HSE predicts that CrF3 (10-14) (R-3c) (terminated by half a plane of CrF, with F beneath, from the bulk band edges) has an ionization energy of 11.51 eV.

r²SCAN with HSE06 band edges gives silicon substituting for boron in tetragonal LiBO2 (in the growth environment that most promotes this defect) a formation energy with Fermi level at valence band top (charge +1) of -3.42 eV, a formation energy with Fermi level at valence band top (charge 0) of 3.88 eV, a formation energy with Fermi level at valence band top (charge -1) of 11.21 eV, a formation energy with Fermi level at valence band top (charge -2) of 20.14 eV and a formation energy with Fermi level at valence band top (charge -3) of 29.48 eV.

r²SCAN predicts that TiIr (100) (Pm-3m) (terminated by half a plane of Ir, with Ti beneath) has a work function of 4.52 eV.

r²SCAN gives S_i diffusion in Ga2O3 (β-phase, doubly positive) (remark: this method missed its lab check) a migration barrier (along [0 1 0]) of 0.85 eV.

r²SCAN with HSE06 band edges predicts that interstitial magnesium in MgS (F-43m) (in the growth environment that most promotes this defect) has a formation energy with Fermi level at valence band top (charge +2) of -4.27 eV.

r²SCAN with HSE06 band edges gives carbon substituting for nitrogen in Ca2GeSiN4 (I-4) a unpaired electrons (charge +3) of 0.00, a unpaired electrons (charge +2) of 1, a unpaired electrons (charge +1) of 0.00, a unpaired electrons (charge 0) of 1 and a unpaired electrons (charge -1) of 0.00.

r²SCAN predicts that TaNb2Ir (101) (P4_2/mmc) (terminated by half a plane of Nb, with TaNb beneath) has a tensile surface stress averaged over directions of 2.7 N/m.

r²SCAN with HSE06 band edges predicts that magnesium substituting for yttrium in Y3ScO6 (Cmc2_1) (8b site (0.2, 0.39, 0.05)) has a zero phonon line (electron capture at charge 0) of 4.17 eV, a relaxation energy (electron capture at charge 0) of 1.39 eV, a mean phonon energy (electron capture at charge 0) of 54 meV, a lower bound on the Huang Rhys factor (electron capture at charge 0) of 25.7, a classical barrier to nonradiative capture (electron capture at charge 0) of 1.39 eV and an emission peak if radiative (electron capture at charge 0) of 2.78 eV.

HSE predicts that FeAl3 (111) (P4_2/mnm) (terminated by half a plane of Al, with Al beneath, from the bulk band edges) has an electron affinity of 3.94 eV.

r²SCAN with HSE06 band edges predicts that Pr on Nb's site in NbO(AsO4) (P4/n) has a zero phonon line (electron capture at charge -1) of 2.87 eV, a relaxation energy (electron capture at charge -1) of 1.39 eV, a mean phonon energy (electron capture at charge -1) of 71 meV, a lower bound on the Huang Rhys factor (electron capture at charge -1) of 19.4, a classical barrier to nonradiative capture (electron capture at charge -1) of 0.40 eV and an emission peak if radiative (electron capture at charge -1) of 1.48 eV.

r²SCAN predicts that the indium–selenium complex (In_Ga–Se_As) in zinc-blende GaAs has a binding energy (positive if they attract) (In_Ga(0) + Se_As(+1) → In_Ga–Se_As(+1)) of 0.09 eV.

DD-RSH-CAM gives Li on Cd's site in BeCdSi2P4 (I-4) a transition level above valence band (0/-1) of 0.05 eV and a transition level below conduction band (0/-1) of 2.04 eV.